SnSiGe2S8 (space group C2) / r²SCAN+rVV10 (remark: doubtful: it includes the strain energy of another functional's geometry) / energy of mixing ΔE_mix (reference states: SiGe3S8 and Sn3SiS8, both in space group C2): 2.538 meV atom⁻¹